DFT results

With HSE06, we obtain for an As dangling bond (backed by two Ga) near the interface of Al2O3 on As-terminated GaAs(001) (0.7 Å into the GaAs from interface 1, the upper As-terminated (001) face of GaAs against Al2O3, total charge 0, reaction: among the atoms of As-H + H2O, a step that breaks As-H and O-H and forms As-As, Al-O and H-H) (remark: one path at one site in one model; not checked against measurements) a reaction energy of -0.59 eV.